Simulation summary

bare Mo(110) versus β-Si3N4(0001) with 6.0 OH and 6.0 NH per nm², initial uptake of MoCl5 after the inhibitor (dimethylamino)trimethylsilane (100 Pa; a full layer wherever it stays), precursor at 10 Pa by transition-state theory on rev-vdW-DF2//r2SCAN+rVV10 (no better than guessing on published processes) (remark: this method missed its lab check on sticking probabilities; first steps on ideal surfaces, not a film's selectivity; the slab has a lower form; this approach missed its lab check on selectivity; uptake on Mo(110) may be too high; uptake on hydroxylated Si3N4 is rough) -> log₁₀ of the uptake selectivity ratio, Mo(110) over hydroxylated Si3N4, at 250 °C 20.5, log₁₀ of the uptake selectivity ratio, Mo(110) over hydroxylated Si3N4, at 400 °C 16.9, log₁₀ of the uptake selectivity ratio, Mo(110) over hydroxylated Si3N4, at 550 °C 14.6